DFT results

DFT-PBE run on Li3Cd3Ag6Sn4 (Cm) finished: volumetric mass density = 7.701 g cm⁻³, ⟨dNN⟩ = 2.959 Å, length of lattice vector a = 10.67 Å, length of lattice vector b = 9.680 Å, c-axis lattice parameter = 8.124 Å, conventional unit-cell parameter β = 130.5 deg
DFT-PBEsol run on Pb2SeS (P4/mmm) finished: volumetric mass density = 8.031 g cm⁻³, ⟨dNN⟩ = 3.006 Å, mean S–neighbor distance (6 nearest neighbors) = 3.006 Å, mean Se–neighbor distance (6 nearest neighbors) = 3.006 Å
DFT (LDA) run on Ba₂ZrSnO₆ (P4/mmm) finished: volumetric mass density = 6.849 g cm⁻³, ⟨dNN⟩ = 2.229 Å, length of lattice vector a = 5.825 Å, c-axis lattice parameter = 4.149 Å, mean Ba–neighbor distance (4 nearest neighbors) = 2.912 Å
DFT-r2SCAN run on ordered GaP₀.₄Sb₀.₆ (Imm2) finished: volumetric mass density = 5.139 g cm⁻³, ⟨dNN⟩ = 2.457 Å, length of lattice vector a = 4.148 Å, length of lattice vector b = 20.66 Å, c-axis lattice parameter = 5.849 Å, mean Ga–neighbor distance (4 nearest neighbors) = 2.540 Å